Calculated properties

* free pair of neutral hydrogen and lutetium atoms, lowest electronic state obtained, classical binary collision, repulsive part of the potential only, energy in the centre-of-mass frame: scalar-relativistic Hartree-Fock (remark: not checked against measurements) momentum-transfer cross section (at 100 eV) 1.17 Å², momentum-transfer cross section (at 300 eV) 0.563 Å², momentum-transfer cross section (at 1000 eV) 0.220 Å², momentum-transfer cross section (at 3000 eV) 0.0814 Å²
* free pair of neutral strontium and tellurium atoms, lowest electronic state obtained, classical binary collision, repulsive part of the potential only, energy in the centre-of-mass frame: scalar-relativistic r2SCAN (remark: not checked against measurements) momentum-transfer cross section (at 100 eV) 5.72 Å², momentum-transfer cross section (at 300 eV) 3.46 Å², momentum-transfer cross section (at 1000 eV) 1.87 Å², momentum-transfer cross section (at 3000 eV) 0.988 Å²
* free pair of neutral boron and nitrogen atoms, lowest electronic state obtained, classical binary collision, repulsive part of the potential only, energy in the centre-of-mass frame: scalar-relativistic MP2 (remark: not checked against measurements) momentum-transfer cross section (at 100 eV) 1.12 Å², momentum-transfer cross section (at 300 eV) 0.501 Å²
* free pair of neutral calcium and rubidium atoms, lowest electronic state obtained, classical binary collision, repulsive part of the potential only, energy in the centre-of-mass frame: scalar-relativistic CCSD(T) (remark: not checked against measurements) momentum-transfer cross section (at 100 eV) 4.57 Å², momentum-transfer cross section (at 300 eV) 2.59 Å², momentum-transfer cross section (at 1000 eV) 1.24 Å²